Computed values

Crystal	Symmetry	Functional	Result
Ba3CaZn4	P4/mmm	DFT-r2SCAN	Ba 5d contribution to N(E_F) in states per eV per Ba atom 0.97; Ca 3d contribution to N(E_F) in states per eV per Ca atom 0.72; Zn 3d contribution to N(E_F) in states per eV per Zn atom 0.006
HfRhPdAu	Pmmm	DFT-r2SCAN	Hf 5d contribution to N(E_F) in states per eV per Hf atom 0.13; Rh 4d contribution to N(E_F) in states per eV per Rh atom 0.035; Pd 4d contribution to N(E_F) in states per eV per Pd atom 0.076; Au 5d contribution to N(E_F) in states per eV per Au atom 0.027
MgZrIn2	I4/mmm	DFT-r2SCAN	Zr 4d contribution to N(E_F) in states per eV per Zr atom 1.11; In 5s contribution to N(E_F) in states per eV per In atom 0.029; In 5p contribution to N(E_F) in states per eV per In atom 0.30
Pd2Pt4In2B	I4/mmm	DFT-r2SCAN	Pd 4d contribution to N(E_F) in states per eV per Pd atom 0.30; Pt 5d contribution to N(E_F) in states per eV per Pt atom 0.21; In 5s contribution to N(E_F) in states per eV per In atom 0.030; In 5p contribution to N(E_F) in states per eV per In atom 0.30; B 2p contribution to N(E_F) in states per eV per B atom 0.15
ScPtGa	Pnma	DFT-r2SCAN	Sc 3d contribution to N(E_F) in states per eV per Sc atom 0.56; Pt 5d contribution to N(E_F) in states per eV per Pt atom 0.18; Ga 4s contribution to N(E_F) in states per eV per Ga atom 0.033; Ga 4p contribution to N(E_F) in states per eV per Ga atom 0.39
ZnPt2Se3	P-3m1	DFT-r2SCAN	Zn 3d contribution to N(E_F) in states per eV per Zn atom 0.003; Pt 5d contribution to N(E_F) in states per eV per Pt atom 0.066; Se 4p contribution to N(E_F) in states per eV per Se atom 0.080
Y3Ni4Ga4	Immm	DFT-r2SCAN	Y 4d contribution to N(E_F) in states per eV per Y atom 0.68; Ni 3d contribution to N(E_F) in states per eV per Ni atom 0.57; Ga 4s contribution to N(E_F) in states per eV per Ga atom 0.040; Ga 4p contribution to N(E_F) in states per eV per Ga atom 0.52
ZrPdAg	P63/mmc	DFT-r2SCAN	Zr 4d contribution to N(E_F) in states per eV per Zr atom 1.16; Pd 4d contribution to N(E_F) in states per eV per Pd atom 0.13; Ag 4d contribution to N(E_F) in states per eV per Ag atom 0.084
Pd6In2As	P-62m	DFT-r2SCAN	Pd 4d contribution to N(E_F) in states per eV per Pd atom 0.22; In 5s contribution to N(E_F) in states per eV per In atom 0.10; In 5p contribution to N(E_F) in states per eV per In atom 0.33; As 4s contribution to N(E_F) in states per eV per As atom 0.067; As 4p contribution to N(E_F) in states per eV per As atom 0.45
Y2Pt3Al4Si	P-4m2	DFT-r2SCAN	Y 4d contribution to N(E_F) in states per eV per Y atom 0.93; Pt 5d contribution to N(E_F) in states per eV per Pt atom 0.25; Al 3p contribution to N(E_F) in states per eV per Al atom 0.48; Si 3p contribution to N(E_F) in states per eV per Si atom 0.23
Mg5Au4Al4	I4/m	DFT-r2SCAN	Au 5d contribution to N(E_F) in states per eV per Au atom 0.061; Al 3p contribution to N(E_F) in states per eV per Al atom 0.35
ScPt2Si2	P4/nmm	DFT-r2SCAN	Sc 3d contribution to N(E_F) in states per eV per Sc atom 1.00; Pt 5d contribution to N(E_F) in states per eV per Pt atom 0.29; Si 3p contribution to N(E_F) in states per eV per Si atom 0.33
orthorhombic CoSe2	-	DFT-r2SCAN	Co 3d contribution to N(E_F) in states per eV per Co atom 0.36; Se 4p contribution to N(E_F) in states per eV per Se atom 0.22
Y2IrAu	Fm-3m	DFT-r2SCAN	Y 4d contribution to N(E_F) in states per eV per Y atom 0.52; Ir 5d contribution to N(E_F) in states per eV per Ir atom 0.34; Au 5d contribution to N(E_F) in states per eV per Au atom 0.10
BaSrRh2Sn2	P4mm	DFT-r2SCAN	Ba 5d contribution to N(E_F) in states per eV per Ba atom 0.90; Sr 4d contribution to N(E_F) in states per eV per Sr atom 0.77; Rh 4d contribution to N(E_F) in states per eV per Rh atom 0.99; Sn 5s contribution to N(E_F) in states per eV per Sn atom 0.023; Sn 5p contribution to N(E_F) in states per eV per Sn atom 0.64
Sc3CoNi2	Cmmm	DFT-r2SCAN	Sc 3d contribution to N(E_F) in states per eV per Sc atom 0.43; Co 3d contribution to N(E_F) in states per eV per Co atom 0.15; Ni 3d contribution to N(E_F) in states per eV per Ni atom 0.33
NbMn3Pt12	P4/mmm	DFT-r2SCAN	Nb 4d contribution to N(E_F) in states per eV per Nb atom 0.37; Mn 3d contribution to N(E_F) in states per eV per Mn atom 0.17; Pt 5d contribution to N(E_F) in states per eV per Pt atom 0.69
Sc2IrPdIn4	Amm2	DFT-r2SCAN	Sc 3d contribution to N(E_F) in states per eV per Sc atom 0.84; Ir 5d contribution to N(E_F) in states per eV per Ir atom 0.36; Pd 4d contribution to N(E_F) in states per eV per Pd atom 0.15; In 5s contribution to N(E_F) in states per eV per In atom 0.034; In 5p contribution to N(E_F) in states per eV per In atom 0.36
Sr2Pd3CuZn4	P-4m2	DFT-r2SCAN	Sr 4d contribution to N(E_F) in states per eV per Sr atom 0.45; Pd 4d contribution to N(E_F) in states per eV per Pd atom 0.14; Cu 3d contribution to N(E_F) in states per eV per Cu atom 0.070; Zn 3d contribution to N(E_F) in states per eV per Zn atom 0.007
GdRh2	Fd-3m	DFT-r2SCAN	Gd 5d contribution to N(E_F) in states per eV per Gd atom 0.32; Gd 4f contribution to N(E_F) in states per eV per Gd atom 0.017; Rh 4d contribution to N(E_F) in states per eV per Rh atom 0.49
rutile TaO2	P42/mnm	DFT-r2SCAN	Ta 5d contribution to N(E_F) in states per eV per Ta atom 0.94; O 2p contribution to N(E_F) in states per eV per O atom 0.069
Mg6CuAu5	Cmmm	DFT-r2SCAN	Cu 3d contribution to N(E_F) in states per eV per Cu atom 0.054; Au 5d contribution to N(E_F) in states per eV per Au atom 0.044
DyMn2	Cmcm	DFT-r2SCAN	Dy 5d contribution to N(E_F) in states per eV per Dy atom 0.84; Mn 3d contribution to N(E_F) in states per eV per Mn atom 0.50
SrNiAl4	Cmcm	DFT-r2SCAN	Sr 4d contribution to N(E_F) in states per eV per Sr atom 0.35; Ni 3d contribution to N(E_F) in states per eV per Ni atom 0.25; Al 3p contribution to N(E_F) in states per eV per Al atom 0.25
Sr2Ag3In4Sn	P-4m2	DFT-r2SCAN	Sr 4d contribution to N(E_F) in states per eV per Sr atom 0.40; Ag 4d contribution to N(E_F) in states per eV per Ag atom 0.056; In 5s contribution to N(E_F) in states per eV per In atom 0.050; In 5p contribution to N(E_F) in states per eV per In atom 0.50; Sn 5s contribution to N(E_F) in states per eV per Sn atom 0.041; Sn 5p contribution to N(E_F) in states per eV per Sn atom 0.25
HfNiRhCu	Pmmm	DFT-r2SCAN	Hf 5d contribution to N(E_F) in states per eV per Hf atom 0.21; Ni 3d contribution to N(E_F) in states per eV per Ni atom 0.18; Rh 4d contribution to N(E_F) in states per eV per Rh atom 0.048; Cu 3d contribution to N(E_F) in states per eV per Cu atom 0.076
TiNi7	Fm-3m	DFT-r2SCAN	Ti 3d contribution to N(E_F) in states per eV per Ti atom 0.34; Ni 3d contribution to N(E_F) in states per eV per Ni atom 1.09
Ba2Zn2In	Immm	DFT-r2SCAN	Ba 5d contribution to N(E_F) in states per eV per Ba atom 1.09; Zn 3d contribution to N(E_F) in states per eV per Zn atom 0.008; In 5s contribution to N(E_F) in states per eV per In atom 0.049; In 5p contribution to N(E_F) in states per eV per In atom 0.53
Ta4FeB	P4/mcc	DFT-r2SCAN	Ta 5d contribution to N(E_F) in states per eV per Ta atom 0.49; Fe 3d contribution to N(E_F) in states per eV per Fe atom 0.56; B 2p contribution to N(E_F) in states per eV per B atom 0.13
V4WIr5	P4/mmm	DFT-r2SCAN	V 3d contribution to N(E_F) in states per eV per V atom 1.26; W 5d contribution to N(E_F) in states per eV per W atom 0.62; Ir 5d contribution to N(E_F) in states per eV per Ir atom 0.39
Ni5PdTe12	C2/m	r2SCAN+rVV10	Ni 3d contribution to N(E_F) in states per eV per Ni atom 0.44; Pd 4d contribution to N(E_F) in states per eV per Pd atom 0.20; Te 5s contribution to N(E_F) in states per eV per Te atom 0.019; Te 5p contribution to N(E_F) in states per eV per Te atom 0.44
Th3PaSe4	I4/mmm	r2SCAN+rVV10	Th 6d contribution to N(E_F) in states per eV per Th atom 0.67; Th 5f contribution to N(E_F) in states per eV per Th atom 0.41; Pa 6d contribution to N(E_F) in states per eV per Pa atom 0.69; Pa 5f contribution to N(E_F) in states per eV per Pa atom 2.43; Se 4p contribution to N(E_F) in states per eV per Se atom 0.028